Computed values

r2SCAN+rVV10 predicts that a surface Si atom (bonded to 3 Si, and to S of the adsorbate; 0.3 Å below the adsorbate-free surface's top heavy atom) beside reacted SOCl2 (split into OS (on Si) and 2 × Cl (on Si)) on bare Si(100), with buckled dimers (p(2×2)) (coverage 0.85 per nm²) (remark: other products may be lower) has a length of the shortest silicon–silicon bond of 2.33 Å, a longest Si–Si bond length of 2.42 Å and a r(Si_surf–S_ads) of 2.20 Å.